Calculated properties

crystal	symmetry	case	functional	remark	result
AuCdSn2	P-3m1, no. 164	-	DFT-PBEsol	-	lowest optical phonon at the zone centre (negative if imaginary) 56.93 cm⁻¹
HfTiN2(1 1 0) surface	P4/mmm, no. 123	8.8 Å thick layer	DFT-PBE	-	density of states within about 0.2 eV of the Fermi level 0.524 states/eV per atom
ZrTiO4	I-4m2, no. 119	substitutional tantalum impurity at the titanium site, -1% biaxial strain in the (001) plane, 1/5 doping	DFT (LDA)	-	substitution energy 0.77 eV
Te(0 0 1) surface	Pm-3m, no. 221	9.6 Å thick layer	DFT (LDA)	doubtful	density of states within about 0.2 eV of the Fermi level 0.681 states/eV per atom
SrPbPI	R3m, no. 160	-	DFT (LDA)	-	calculated band gap 1.46 eV
AlOCl	Pmmn, no. 59	2D form, layer count 2	PBE+D3	-	calculated smallest direct gap 6.058 eV
orthorhombic MgGeN2(1 0 0) surface	-	8.2 Å thick layer	WC	-	ionization potential 4.62 eV
Mg2Zn3Te5	Imm2, no. 44	-	HSE06@PBE	-	calculated smallest direct gap 2.479 eV